LiSi11BO24 (space group C2), neutral Si vacancy
functional: r2SCAN
vacancy-induced change in total magnetic moment: 0.00 Bohr magnetons

Sr2CuO4 (space group I4/mmm), neutral O vacancy
functional: r2SCAN
vacancy-induced change in total magnetic moment: 0.97 Bohr magnetons

LiCuO2 (space group C2/m), neutral V(O)
functional: r2SCAN
vacancy-induced change in total magnetic moment: 0.00 Bohr magnetons

Sr2MnFeO6 (space group P6_3/mmc), neutral V(O)
functional: r2SCAN+U
vacancy-induced change in total magnetic moment: 1.31 Bohr magnetons

Li5Si2BO8 (space group Pc), neutral Si vacancy
functional: r2SCAN
vacancy-induced change in total magnetic moment: 0.00 Bohr magnetons

TiPt3 (space group Pmmn), neutral V(Ti)
functional: PBE
vacancy-induced change in total magnetic moment: 0.00 Bohr magnetons

BaTa2O3(AsO4)2 (space group R-3c), neutral V(O)
functional: PBEsol
vacancy-induced change in total magnetic moment: 0.00 Bohr magnetons

Ra2FeNbO6 (space group I4/mmm), neutral V(O)
functional: r2SCAN
vacancy-induced change in total magnetic moment: 0.00 Bohr magnetons

Ba2NiMnO6 (space group P-3m1), neutral V(O)
functional: r2SCAN+U
vacancy-induced change in total magnetic moment: 2 Bohr magnetons

LiSiBO4 (space group C2221), neutral Si vacancy
functional: r2SCAN
vacancy-induced change in total magnetic moment: 0.00 Bohr magnetons

Sr2FeTiO6 (space group P4/mmm), neutral V(O)
functional: r2SCAN+U
vacancy-induced change in total magnetic moment: 2 Bohr magnetons

pyrochlore Tl2Mn2O7, neutral V(O)
functional: r2SCAN+U
vacancy-induced change in total magnetic moment: 1.87 Bohr magnetons